Simulation summary

At the LDA level, the (0001) surface of hcp Fe (P63/mmc) (5.7 Å film) (remark: doubtful) shows a mean NN distance of 2.305 Å, a film thickness t from the outermost nuclear positions of 3.679 Å and a shortest nearest-neighbor distance of 2.305 Å.